Simulation summary

With r2SCAN+rVV10, we obtain for Ba2InTe4 in P-1 an energy spacing of the two uppermost valence bands of 0.00 eV.
With r2SCAN+rVV10, we obtain for FrTmHgSe3 in Cmcm an energy spacing of the two uppermost valence bands of 0.06 eV.
With r²SCAN, we obtain for Rb3Sn2(SO4)2Cl3 in C2/m an energy spacing of the two uppermost valence bands of 0.79 eV.
Calculations on Cs2KInI4 in P2/m with r2SCAN+rVV10 yield an energy spacing of the two uppermost valence bands of 1.11 eV.
With r2SCAN+rVV10, we obtain for Au2In2Se3S in C2 an energy spacing of the two uppermost valence bands of 0.11 eV.
With r²SCAN, we obtain for Ba(ClO3)2·H2O in C2/c an energy spacing of the two uppermost valence bands of 0.00 eV.
With r²SCAN, we obtain for Rb2ZrW3O12 in R-3m an energy spacing of the two uppermost valence bands of 0.00 eV.
With r2SCAN+rVV10, we obtain for C19H17NO2 in P-1 an energy spacing of the two uppermost valence bands of 0.07 eV.